First-principles data

A B-on-Si substitution (site 2 of 3) in monoclinic ordered Ge₀.₄Si₀.₆ [C2/m] (16.7% B) was studied in PBE, where its length of lattice vector a equals 12.78 Å, its unit cell dimension b equals 3.736 Å, its cell parameter along the c axis equals 9.470 Å, its average distance from the dopant site to its 4 nearest neighbors equals 2.101 Å and its lattice volume change on a per-atom basis equals -8.879 %.

An O-on-C substitution in orthorhombic LiC₆ [Cmmm] (1 in 24) was studied in PBE, where its length of lattice vector a equals 4.290 Å, its unit cell dimension b equals 7.515 Å, its cell parameter along the c axis equals 3.930 Å, its average distance from the dopant site to its 3 nearest neighbors equals 1.594 Å and its lattice volume change on a per-atom basis equals 4.075 %.

A (0001)-oriented film of Fe₃Co₂ (about 8 Å thick ({111} on the underlying cubic axes)) was studied in PBE, where its length of lattice vector a equals 4.023 Å, its mean nearest-neighbour distance equals 2.366 Å and its thickness between the outermost atoms equals 7.011 Å.

Within PBE, orthorhombic CdZnSnO₄ [Pmc2₁] is found to have a length of lattice vector a of 3.293 Å, a unit cell dimension b of 5.291 Å and a cell parameter along the c axis of 10.82 Å.